Crystal  Symmetry  Case  Theory  Remark  Result
monoclinic HfO₂  -  Ba_Hf-Si_Hf complex, charge state -2  DFT (r2SCAN)  -  net Bader charge of one oxygen atom located 3.2 Å from the center of the defect, for the higher-valued of 2 kinds of site there -1.33 e; Bader charge on a single O atom at 3.3 Å from the defect centre -1.33 e; Bader charge on a single O atom at 3.4 Å from the defect centre -1.29 e; partial charge q from Bader analysis of one O atom 3.5 Å away from the defect center, the lower in signed value of 2 types there -1.48 e; net Bader charge of one oxygen atom located 3.5 Å from the center of the defect, for the higher-valued of 2 kinds of site there -1.28 e; Bader charge on a single O atom at 3.6 Å from the defect centre -1.28 e
Si  Fd3̄m  Na interstitial at the 90° Shockley partial dislocation, Burgers vector 1/6⟨112⟩, line along ⟨110⟩, glide plane (111), core structure: glide set, with the single-period reconstruction, one defect per 15.4 Å of line  DFT (r2SCAN)  this method missed its lab check; the clean core has a lower form, which was corrected for  dislocation binding energy of the defect with charge +1, positive if attractive 1.34 eV
N₂(ads) → 2 N(ads) on Ir(100)  -  -  RPBE//rev-vdW-DF2  -  barrier height from the adsorbed reactant to the transition state 1.52 eV; ETS relative to the gas-phase reactant 1.25 eV
non-crystalline In-Zn oxide of metal composition In:Zn = 1:2  -  O atom (bonded to 1 In and 4 Zn; to 4 Zn without the defect; 2.82 Å from the defect) at an O vacancy (charge 0; the missing O was bonded to 2 In and 2 Zn; nearest metals Zn at 2.1 Å, Zn at 2.2 Å, In at 2.3 Å, In at 2.6 Å and Zn at 3.3 Å)  DFT (r2SCAN)  such values missed their lab check; a learned potential made the glass; the sign means little, as η is near 1  ¹⁷O QCC (C_Q) 2.33 MHz; asymmetry ηQ of the quadrupole coupling tensor 0.90